Calculations on an O vacancy with added 2 H near the interface of amorphous SiO2 on amorphous InGaZnO4 (model 2) (0.5 Å into the amorphous InGaZnO4 from interface 2) with DFT (r2SCAN) (remark: one site in one model; the defect moves or rebonds away from this site; a lower structure may be missing; a nearby site is lower; a lower state of another sort isn't counted; not checked against measurements) yield a binding energy of 2 H relative to free atoms (positive = bound), in charge state +2 before and after of 4.77 eV.